Formula, Space group, Theory, Remark, Energy of mixing from Nb3HfO8 and Ta3HfO8 in the Pmmm structure [meV/atom]
TaNb2HfO8, Pmmm, SevenNet-0 (machine-learned potential), doubtful: the cell and its end members may not have kept one structure, -6.542